Simulation summary

WC predicts that trigonal CsLiGeF6 (P312) (remark: doubtful) has an orientationally averaged effective hole mass (harmonic average) of 3.778 m_0.
MS1 predicts that monoclinic Ba3SrLi3AgAs4 (Cm) has an orientationally averaged effective hole mass (harmonic average) of 0.272 m_0.
BEEF-vdW gives monoclinic AlGaS3 (Cc) an orientationally averaged effective hole mass (harmonic average) of 1.658 m_0, a shear modulus (VRH average) of 24.15 GPa, an aggregate Young's modulus Y (VRH) of 58.08 GPa, a highest Γ-point phonon frequency of the simulation cell of 480.5 cm-1, a mixing energy relative to Ga2S3 and Al2S3 in the Cc structure of 2.853 meV atom⁻¹ and a Poisson's ratio νH in the Hill approximation of 0.202.
r²SCAN predicts that orthorhombic Y2ScAlN4 (Pmmm) has an orientationally averaged effective hole mass (harmonic average) of 0.350 m_0.
r2SCAN+D3(BJ)-ATM+SOC predicts that orthorhombic Cd3Zn2Se2Te3 (Imm2) has an orientationally averaged effective hole mass (harmonic average) of 0.190 m_0.
r²SCAN predicts that tetragonal CuAl3As2S2 (P-4m2) has an orientationally averaged effective hole mass (harmonic average) of 0.592 m_0.
LDA predicts that cubic ScPdAs (F-43m) has an orientationally averaged effective hole mass (harmonic average) of 0.231 m_0, a shear modulus (VRH average) of 46.59 GPa, an aggregate Young's modulus Y (VRH) of 124.8 GPa, an elastic stiffness constant C11 of 168.6 GPa and an elastic stiffness constant C12 of 110.7 GPa.
GGA-PBEsol gives CaMgTe2 (R-3m) an orientationally averaged effective hole mass (harmonic average) of 0.321 m_0, a shear modulus (VRH average) of 26.63 GPa, an aggregate Young's modulus Y (VRH) of 66.76 GPa, an elastic stiffness constant C11 of 78.46 GPa and an elastic stiffness constant C12 of 26.57 GPa.
MVS predicts that trigonal CsLiSnF6 (P312) (remark: doubtful) has an orientationally averaged effective hole mass (harmonic average) of 3.242 m_0.
r2SCAN+D3(BJ) predicts that trigonal Sn2TiS2Se4 (P3m1) has an orientationally averaged effective hole mass (harmonic average) of 0.903 m_0.
TM predicts that rhombohedral KIrSe2 (R3m) has an orientationally averaged effective hole mass (harmonic average) of 0.984 m_0.
BLYP predicts that K2GaH5 (P4/mmm) has an orientationally averaged effective hole mass (harmonic average) of 0.766 m_0.
BLYP+U gives tetragonal ZnAl2HfN4 (I-42m) an orientationally averaged effective hole mass (harmonic average) of 2.034 m_0.
r²SCAN predicts that tetragonal LaAuOS (P4/nmm) has an orientationally averaged effective hole mass (harmonic average) of 0.563 m_0.
GGA-PBEsol gives monoclinic Be2Zn2TeSe3 (Pm) an orientationally averaged effective hole mass (harmonic average) of 0.324 m_0, a shear modulus (VRH average) of 35.62 GPa, an aggregate Young's modulus Y (VRH) of 90.56 GPa, a highest Γ-point phonon frequency of the simulation cell of 501.3 cm-1, a mixing energy relative to BeZnTe2 and BeZnSe2 in the Pmc21 structure of 31.17 meV atom⁻¹ and a Poisson's ratio νH in the Hill approximation of 0.271.
rVV10 predicts that ZnTlAlS3Te (P1) (remark: doubtful) has an orientationally averaged effective hole mass (harmonic average) of 0.298 m_0.
GGA-PBEsol predicts that rhombohedral RbK2Ag3Sb2 (R-3m) (remark: doubtful) has an orientationally averaged effective hole mass (harmonic average) of 0.485 m_0.
N12 predicts that tetragonal KIn2TaSe4 (I-42m) has an orientationally averaged effective hole mass (harmonic average) of 0.503 m_0, a shear modulus (VRH average) of 8.06 GPa, an aggregate Young's modulus Y (VRH) of 21.02 GPa, an elastic stiffness constant C11 of 50.20 GPa, an elastic stiffness constant C12 of 7.52 GPa and an elastic stiffness constant C13 of 7.06 GPa.
PBEsol+D3 predicts that monoclinic Al4SnO8 (C2/m) has an orientationally averaged effective hole mass (harmonic average) of 3.147 m_0.
r²SCAN predicts that hexagonal NaICl2 (P63/mmc) has an orientationally averaged effective hole mass (harmonic average) of 1.240 m_0.
GGA-PBEsol gives rhombohedral Cd2Zn2Se3Te (R3m) an orientationally averaged effective hole mass (harmonic average) of 0.167 m_0, a shear modulus (VRH average) of 19.56 GPa, an aggregate Young's modulus Y (VRH) of 52.33 GPa, an elastic stiffness constant C11 of 83.72 GPa and an elastic stiffness constant C12 of 39.35 GPa.
r2SCAN+rVV10 predicts that tetragonal Ti4Ni4In2SbP (I-4) has an orientationally averaged effective hole mass (harmonic average) of 0.916 m_0.
TASK gives Hf2SiS6 (P-31m) an orientationally averaged effective hole mass (harmonic average) of 0.867 m_0.
r²SCAN predicts that triclinic Ag2Zn2In2Te3Se3 (P1) (remark: doubtful: the gap is so narrow that the bands may be inverted) has an orientationally averaged effective hole mass (harmonic average) of 0.674 m_0.